Simulation summary

| Formula | Symmetry | Case | Method | Remark | Result |
|---|---|---|---|---|---|
| bare NiAl(110) | - | ordered monolayer of the phosphonic acid C4H11O3P (R-PO(OH)2 → RPO3H* + ½ H2, R = butyl), 4.33 molecules per nm², 1 per cell | optB88-vdW on rev-vdW-DF2 geometries | not checked against measurements | SAM formation energy per molecule vs the unfunctionalized surface and gas-phase precursor (negative if exothermic) -2.93 eV |
| non-crystalline Ga-Zn oxide of metal composition Ga:Zn = 5:1 | - | Zn atom (bonded to 4 O; 3.49 Å from the defect) at an O vacancy holding one H (charge +1; as H on metal; the missing O was bonded to 2 Ga and 1 Zn; nearest metals Ga at 1.7 Å, Zn at 2.0 Å, Ga at 2.5 Å, Ga at 2.8 Å and Ga at 3.2 Å) | LAK on r2SCAN geometries | such values missed their lab check; a learned potential made the glass | C_Q(⁶⁷Zn) 44.3 MHz |
| 4H-SiC | P63mc | Co interstitial (Co_{i}), 4H polytype, charge +1, 2 unpaired electrons | GGA-PBEsol | - | minimum principal value of the onsite force-constant tensor Φ_ii of the cobalt atom 8.3 eV/Å²; Co self-force constant in the principal direction of intermediate stiffness 18.3 eV/Å²; on-site force constant of Co along the stiffest direction 18.3 eV/Å² |
| vacancy-compensated Sc-doped Pca2₁ HfO2, Sc on 6.25% of cation sites and vacancies on 1.56% of O sites | - | (111) thin film, in-plane biaxial strain +3%, one Hf30Sc2O63 quasirandom supercell, homogeneous ferroelectric switching with the path passing through the tetragonal polymorph | GGA-PBEsol | the same calculation in r2SCAN+rVV10 missed its lab check; the tetragonal structure is distorted; real films switch at far lower fields | intrinsic E_c from the steepest slope of the path (forward) 17.9 MV/cm; intrinsic coercive field for backward switching, from the steepest slope of the energy path 18.6 MV/cm |